Simulation summary

When the reaction Ru(dmpd)2* → Ru(CH3C(CH)CHC(CH2)CH3)(dmpd)* + H* on Ru(0001) (dmpd: 2,4-dimethylpentadienyl) is calculated with r2SCAN+rVV10//rev-vdW-DF2 (remark: the same calculation in rev-vdW-DF2 missed its lab check; the barrier may be too low, as DFT didn't follow the whole path; no saddle, as the path falls straight to the products; the top lies below the separated reactants or products), the energy of the highest point on the proposed path relative to the adsorbed reactant is -0.09 eV and the E_max of the proposed path vs. gas-phase reactant is -1.63 eV.
We ran optB88-vdW//rev-vdW-DF2 on the reaction Rh(PF3)3* → Rh(PF3)2* + PF3* on Rh(111) (remark: the same calculation in rev-vdW-DF2 missed its lab check; a bond is so stretched that an adsorbate may be little more than its pieces; the path may not begin at the reactant's pose; no saddle, as the path falls straight to the products; the top lies below the separated reactants or products) and found that its energy of the highest point on the proposed path relative to the adsorbed reactant is -0.04 eV.